Q: What does Stillinger-Weber (force field) give for Cd2HgSe3 [I-4m2]?
A: The volume is 27.8 Å^3/atom.

Q: What does GGA-PBE give for a sheet of ordered W₀.₅Mo₀.₅Se₂ (keeping the WMoS₄ lattice)?
A: The ionization potential (IP) is 5.04 eV.